When amorphous indium zinc oxide (In:Zn = 2:1 in atomic ratio) with interstitial oxygen (at a site where it rests at charge 0 as a peroxide ion, with O bonded to Zn at 2.02 Å, In at 2.31 Å, and O bonded to In at 2.12 Å, Zn at 2.15 Å, Zn at 2.16 Å, Fermi level at the conduction band minimum, against ½O2) is calculated with DD-PBE0 (remark: a learned potential made the glass; not checked against measurements, and a related check on crystals missed; one site in one model), the E_f (q = 0) is 0.84 eV and the E_f (q = -2) is -0.71 eV. We ran PBEsol on Zr migration by the interstitial mechanism in alpha-quartz SiO2 (P3221) (path: the lowest for long-range travel along one line, charge +2) (remark: the supercell may bias an open shell's anisotropy; not checked against measurements) and found that its lowest principal value of the elastic dipole difference, saddle point minus orientation-averaged ground state (positive = expansive) is -2.2 eV, its middle eigenvalue of ΔP = P_saddle − ⟨P_ground state⟩, with ⟨ ⟩ the average over orientations (positive for lattice expansion) is 1.3 eV and its largest principal value of the saddle-point elastic dipole tensor relative to the orientationally averaged ground-state dipole tensor (positive for lattice expansion) is 4.7 eV. We ran r2SCAN on a hydrogen interstitial defect next to sulfur replacing nitrogen in GaN (gallium nitride) (charge 0, Cs symmetry, local vibrational mode: the 2nd highest of 3) and found that its harm. freq. is 1365 cm^-1 and its harmonic vibrational frequency of the deuterated defect (H → D) is 996 cm^-1. When a B atom (bonded to 3 Cl, and to 3 W of the surface) of intact adsorbed BCl3 on bare W(110) (coverage 0.88 per nm²) is calculated with PBEsol ΔSCF on r²SCAN+rVV10 geometries (remark: not checked against measurements; at best metastable, as a reacted form is lower), the B 1s binding energy shift relative to B bonded to 3 Cl in gas-phase BCl3, with the work function of the adsorbate-free surface added is -3.06 eV. When the ruthenium adatom on Ru(0001) with preadsorbed boron at an areal density of 23.6 B atoms/nm² (1.02 nm² of surface per periodic cell) is calculated with rev-vdW-DF2 (remark: the layer has a lower arrangement that the search missed; the search may have missed a lower arrangement of the layer), the q_ads (Bader) is 0.20 e, the Δφ on adsorption is -0.25 eV and the highest harmonic wavenumber of the adsorbate is 217 cm^-1. We ran ωB97X-D3(BJ) on gaseous As(SH)3⁻ (doublet, anion of: tris(sulfanyl)arsine) and found that its shortest distance from the central arsenic atom to a ligand sulfur atom is 2.227 Å, its maximum As–S distance (central atom to ligand) is 2.563 Å, its minimum S-As-S angle is 84 ° and its ∠(S–As–S)_max is 168 °. We ran ωB97M-V//PBE0-D3(BJ) on the gas-phase reaction SeCl(OH) → SeCl + OH (remark: not checked against measurements) and found that its DH_298 (bond dissociation enthalpy) is 267.9 kJ/mol, its Gibbs free energy of reaction at 298 K and 1 bar is 229 kJ/mol, its Gibbs free energy of reaction at 500 K and 1 bar is 202 kJ/mol and its Gibbs free energy of reaction at 700 K and 1 bar is 175 kJ/mol. When Ir(CH3C(O)CC(CH3)O)(ads) on Ir(211) is calculated with RPBE//rev-vdW-DF2 (remark: the same calculation in rev-vdW-DF2 missed its lab check), the formation energy relative to Ir(s), CH4(g), H2O(g) and H2(g) is 6.57 eV. We ran r²SCAN+rVV10 on a Pca2_1 ZrO2 (010) slab in vacuum (6 cation layers) (polar axis ∥ c, double-sided NH3 adsorption at 2 per 27 Å² per face) (remark: not checked against measurements) and found that its mean effective coordination number CN_eff for cation plane 1 from the top surface and its counterpart from the bottom surface is 6.7, its mean effective coordination number CN_eff for cation plane 2 from the top surface and its counterpart from the bottom surface is 6.8 and its mean effective coordination number CN_eff for cation plane 3 from the top surface and its counterpart from the bottom surface is 6.8. We ran rev-vdW-DF2 on NH2(ads) on nitrogen-terminated ε-TaN(10-11) and found that its q_ads (Bader) is -0.55 e, its work function change upon adsorption at one adsorbate per 1.12 nm² is -0.27 eV and its highest harmonic wavenumber of the adsorbate is 3444 cm^-1. We ran HSE06 on r²SCAN geometries on an In atom (bonded to 5 O; 2.90 Å from the defect) at interstitial H (charge -1; as a hydroxyl; nearest metals Ga at 2.6 Å, Ga at 2.7 Å, Zn at 2.8 Å, In at 2.9 Å and In at 3.0 Å) in low-density amorphous InGaZnO4 (5.53 g/cm³) (remark: such values missed their lab check, which had only other elements; a learned potential made the glass; metals trap two of the electrons, and in HSE06 such forms are almost never as stable as charge +1; includes a lasting rearrangement of the glass) and found that its C_Q(¹¹⁵In) is 206 MHz. We ran RPBE at r²SCAN's lattice on the oxygen vacancy next to fluorine replacing oxygen in ZnO (zinc oxide) (charge +1, Cs symmetry, atom: the defect's F, with 4 Zn as neighbours) and found that its Einstein wavenumber ν̃_E in the stiffest direction with the remaining atoms held fixed is 268 cm^-1. When migration of the nickel interstitial in Nb2N (diniobium nitride) (#162) is calculated with HSE06 on r²SCAN geometries (remark: not checked against measurements; a hybrid on so coarse a k-mesh is unreliable in a metal), the barrier to migration parallel to the (001) plane is 1.53 eV. We ran optB86b-vdW on monolayer ZrS2 on a polar monolayer of α-In2Se3-type Ga2Se3 (1×1 on 1×1 cells, the polar layer strained to fit, the polar layer's dipole towards ZrS2, which lies on its fourfold side) (remark: not checked against measurements; rough, as the gap is nearly or fully closed) and found that its valence band maximum with respect to the top-surface vacuum level is -5.440 eV and its EC − E_vac,top is -5.499 eV. When the reaction H* + H* → H2(g) (recombinative desorption) at the two atoms of one dimer (Si-H and Si-H) on H-covered Si(001)-2×1, with one C atom in the nearest like top site that isn't bonded to the site (2.36 nm² cell) is calculated with HSE06-D3(BJ)//r²SCAN+rVV10 with a CCSD(T) cluster correction (remark: r2SCAN+rVV10 missed its lab check on barriers), the activation energy is 2.84 eV and the activation energy of the reverse reaction starting from the adsorbed products is 0.72 eV. When the screw-oriented perfect dislocation in GaP (gallium phosphide) (#216) (Burgers vector 1/2⟨110⟩, line along ⟨110⟩, core structure: glide set, reconstructed with a double period, dipole array with cores 19 Å apart) is calculated with r2SCAN (remark: not checked against measurements), the minimum bond angle in the dislocation core is 91 °, the upper limit of the bond-angle range at the core is 127 °, the min. ΔV_Voronoi/V_bulk at the core is -4.0 % and the maximum Voronoi volumetric strain of an atom in the core, relative to bulk is 8.3 %. We ran r2SCAN on wurtzite GaN with Zn on 16.7% of the cation sites and Nb on 8.33% of the cation sites (stress-free, one quasi-random Ga36Zn8Nb4N48 cell) (remark: not checked against measurements) and found that its open-circuit longitudinal sound velocity along the c axis is 7.55 km/s. When the aqueous cleavage of the Si-N bond of Si(OSiH3)(NH2)2-NHSiH3 (a cluster model of silicon oxynitride) by HF (3 further explicit waters, etchant at 1 mol/L, associative path) is calculated with B3LYP-D4/C-PCM (remark: this method missed its lab check; probably overstates the barrier, as another protonated group would leave first; ωB97M-V's Si-N barriers are far below those from measured etch rates), the Gibbs free energy rise ΔG (25 °C, between the two barrier-defining points of ωB97M-V) is 56.0 kJ/mol. When the Co(PF3)* → Co* + PF3* step on silicon-terminated CoSi2(111) is calculated with r²SCAN+rVV10//rev-vdW-DF2 (remark: this method puts whole depositions too far uphill), the reaction energy for separately adsorbed reactants and products is 0.17 eV. We ran r2SCAN on an O atom (bonded to 2 In and 1 Ga; 3.89 Å from the defect) at interstitial H (charge -1; as a hydroxyl; nearest metals In at 2.4 Å, Ga at 2.5 Å, In at 2.5 Å, In at 2.7 Å and Ga at 3.0 Å) in amorphous indium gallium oxide with an atomic In:Ga ratio of 1:1 (remark: not checked against measurements; a learned potential made the glass; metals trap two of the electrons, and in HSE06 such forms are almost never as stable as charge +1; includes a lasting rearrangement of the glass; without the cell's charged background, about 0.2 eV higher per unit of positive charge; with the core hole its sign may differ) and found that its initial-state oxygen 1s core-electron binding energy minus its mean value in the film without defects is -0.54 eV and its initial-state contribution to the O 1s binding energy shift, referenced to the same atom with no defect present is -0.24 eV. When wurtzite GaN co-doped with Zn (16.7% of cation sites) and Ge (16.7% of cation sites) (fully relaxed, single Ga32Zn8Ge8N48 SQS) is calculated with PBEsol (remark: not checked against measurements), the unit-cell edge length a is 3.186 Å and the c-axis lattice parameter is 5.194 Å. When a single Rh adatom at a B-type step on Rh(111) with 50% Si in the edge row, at every other site is calculated with PBEsol (remark: the added element's arrangement is assumed), the E(step foot) − E(terrace) is -1.240 eV. When a C atom (bonded to 3 H and Al; one of 2 alike) of intact adsorbed AlMe2Cl on amorphous Al2O3 with 7.2 OH per nm² (coverage 0.90 per nm²) is calculated with PBEsol ΔSCF on r²SCAN+rVV10 geometries (remark: its lab check passed, but had no case like this; one small patch, and a learned potential made the glass; the surface is metastable, as it has a lower form; a bond of the surface opens), the C 1s core ionization energy (relative to the vacuum level of the surface with no adsorbate, calibrated using one experimental peak) is 288.52 eV. We ran r²SCAN on r²SCAN+rVV10 geometries on a free-standing (001) film of 8 cation layers cut from polar orthorhombic (Pca21) Hf0.5Zr0.5O2 (polar axis c, Hf and Zr in alternate planes, with 1 × (OH⁻ added on the positive face and H⁺ added on the negative face) per 26 Å² cell) (remark: not checked against measurements; rough, as the bare film leaves this phase) and found that its formation energy per pair of surface charges from the clean film and H2O (negative when energetically favoured) is -1.292 eV. When the reaction Sn(OCH3)3* + CH3OH(g) → Sn(OCH3)4* + H* (on O) at a top Sn atom (originally bonded to 5 O) on uncovered (110) surface of SnO2 in the rutile structure (simulation cell with a 1.29 nm² cross-section parallel to the surface) is calculated with HSE06-D3(BJ)//r²SCAN+rVV10 (remark: not checked against measurements; a state may be metastable; sensitive to the slab's thickness), the energy change on ligand uptake is -0.99 eV. When a magnesium interstitial defect in Ge (germanium) (optimal growth conditions for doping, Mg at -0.53 eV on a chemical-potential scale where the pure element is 0) is calculated with r²SCAN with HSE06 band edges (remark: an unsure finite-size correction; a lower state may be missing; not checked against measurements), the defect formation energy of the +2 charge state for EF at the valence band edge is 1.66 eV and the ΔHf (EF = E_VBM + Eg/2) is 2.42 eV. We ran PBE0-D3(BJ) on r²SCAN+rVV10 geometries on the reaction Si-N + HCl → Si-Cl + H-N of one molecule with one Si-N bond in a-SiCN:H with 39 at.% H (modeled as Si36N22C28H54) (one representative 1.77 Å bond, attacked Si coordinated by 3 N and 1 C, leaving N by 3 Si at 118° and 122° to that bond) (remark: the glass is a bond-switching model; the molecule is no longer intact at the start) and found that its calculated Γ–Γ gap of the periodic cell at the reactant-complex geometry is 5.62 eV. We ran r2SCAN on tetragonal Hf0.5Zr0.5O2:Y,P (P42/nmc, 9.38% Y and 9.38% P relative to all cations) (fully relaxed, single Hf13Zr13Y3P3O64 SQS) (remark: not checked against measurements; the tetragonal cell is distorted, and is tetragonal only on average) and found that its shortest pseudocubic lattice parameter is 5.094 Å, its intermediate edge length of the pseudocubic cell is 5.142 Å and its longest pseudocubic axis is 5.202 Å. We ran LAK on r²SCAN geometries on an O atom (bonded to 1 Ga and 3 Zn; 3.58 Å from the defect) at interstitial H (charge -1; as a hydroxyl; nearest metals Zn at 2.5 Å, Zn at 2.7 Å, Zn at 2.8 Å, Ga at 2.9 Å and Ga at 3.0 Å) in amorphous gallium zinc oxide with an atomic Ga:Zn ratio of 1:2 (remark: such values missed their lab check; a learned potential made the glass; it may ionize in a larger cell; metals trap two of the electrons, and in HSE06 such forms are almost never as stable as charge +1) and found that its NQCC C_Q for ¹⁷O is -1.71 MHz. We ran ωB97M-V//ωB97X-D3(BJ) on the WCl4(SH) + Cl⁺ + 2e⁻ channel in the electron ionization of gas-phase WCl5(SH) (remark: not checked against measurements) and found that its 0 K thermochemical limit for the reaction is 14.56 eV. We ran r2SCAN on zinc replacing indium next to fluorine replacing oxygen in cubic indium oxide (q = 0, 6-fold coordinated In site, host In–O bond lengths 2.13–2.23 Å) and found that its O Bader charge (mean of 2 atoms, 2.2 Å from defect centre) is -1.28 e, its Bader effective charge of an individual O atom at a distance of 2.4 Å from the defect center is -1.28 e, its Bader effective charge of an individual O atom at a distance of 2.7 Å from the defect center is -1.28 e, its In Bader charge (mean of 2 atoms, 2.7 Å from defect centre) is 1.95 e, its Bader effective charge of an individual In atom at a distance of 3.1 Å from the defect center is 1.96 e and its Bader effective charge of an individual O atom at a distance of 3.1 Å from the defect center is -1.28 e. We ran ωB97M-V//ωB97X-D3(BJ) on the gas-phase DEA pathway from Ru(OAc)2 to the fragment anion OAc⁻ and its neutral counterpart Ru(OAc) (remark: not checked against measurements) and found that its 0 K thermochemical limit for the reaction is 1.33 eV.